Calculations on Nb2TiVO8 in Cm with PBEsol yield a magnetic moment of 0.2 μB per atom. With LDA, we obtain for a (100)-oriented surface of Mn2SiGe in P2_1 (film thickness 9.2 Å) a magnetic moment of 0.8 μB per atom.